Compound	Symmetry	Case	Method	γ$_{surf}$ [J m-2]
Hf$_2$Ge$_8$TaMoF$_{32}$	P-1	(011) surface	r2SCAN+rVV10	0.2
RaSrTi$_2$O$_6$	Pm-3m	(310) surface	r2SCAN+rVV10	1.4